Calculated properties

compound, symmetry, case, functional, remark, result
"H-saturated Ge(100)-(2×1) dimer surface, one H per dimer atom", -, "reaction Ge-H* + MoO2Cl2 → Ge-MoO2Cl* + HCl (ligand exchange on a hydrogen-ended surface), 1.28 nm² surface cell", RPBE//r2SCAN+rVV10, not checked against measurements, activation barrier from the adsorbed state 1.28 eV; saddle-point energy relative to the separated reactants 1.67 eV; activation energy of the reverse reaction starting from the adsorbed products 0.65 eV; overall energy barrier including desorption (largest rise from any state to a later one) 1.67 eV
an O dangling bond (backed by two Hf) near the interface of amorphous HfO2 on monolayer WSe2, -, "1.2 Å into the amorphous HfO2 from interface 2, total charge 0, reaction: O-H → bare O + H on a nearby anion", r2SCAN+rVV10, one path at one site in one model; only H's modes are counted; not checked against measurements, "ΔE_ZPE‡ (forward, H) -0.140 eV; forward-barrier shift from zero-point motion with deuterium -0.099 eV; ΔZPE‡_rev (H) -0.138 eV; zero-point energy correction to the reverse barrier for deuterium -0.098 eV; reaction ZPE change, products minus reactants, with ¹H -0.001 eV; change in reaction energy due to zero-point energy, deuterated -0.001 eV"
oxygen vacancy (V_O) close to the interface between amorphous SiO₂ and amorphous InGaZnO₄, -, "5.9 Å into the amorphous SiO2 from interface 2, total charge 0, reaction: Si-Si + HF → Si-F + H-Si", r2SCAN+rVV10, one path at one site in one model; may include a change elsewhere in the stack; the reactants have a lower arrangement; not checked against measurements, "E_a,fwd 1.53 eV; reaction energy ΔE_r (E_FS − E_IS) -0.55 eV"
gaseous WOBr2, -, -, ωB97M-V//PBE0-D3(BJ), a ground state's spin is unsure, energy of the broken-symmetry singlet relative to the triplet 9.1 kJ/mol
amorphous 2:1:3 indium-gallium-zinc oxide, -, "Zn atom (bonded to 4 O; 3.49 Å from the defect) at interstitial H (charge +1; as a hydroxyl; nearest metals Zn at 2.5 Å, Zn at 2.5 Å, In at 2.7 Å, Zn at 2.7 Å and In at 3.0 Å)", LAK on r2SCAN geometries, such values missed their lab check; a learned potential made the glass, electric quadrupole interaction constant C_Q(⁶⁷Zn) -10.8 MHz
amorphous 3:1:1 indium-gallium-zinc oxide, -, "O atom (bonded to 1 In and 2 Ga at 1.83 to 2.07 Å), defect-free quenched configuration #3", LAK on r2SCAN geometries, such values missed their lab check; a learned potential made the glass, C_Q (e²qQ/h) of ¹⁷O 4.44 MHz
bixbyite In₂O₃, Ia3̄, "substitutional Be on the In site, In site in a shell of 6 O, mean radius 2.19 Å, charge states +1 and 0 with net moments of 2 μB and 1 μB respectively", HISS, the same atoms are lower as another defect; the host also self-traps holes; such values missed their lab check, vertical emission energy for recombination of a valence band hole with the defect in charge state 0 0.16 eV; optical ionization energy (vertical) for hole detrapping from charge +1 2.68 eV
CH₂N on N/Ti-terminated TiN(100), -, -, optB88-vdW//rev-vdW-DF2, the same calculation in rev-vdW-DF2 missed its lab check, "reaction energy to form it from the gases CH₄, NH₃ and H₂ 1.66 eV"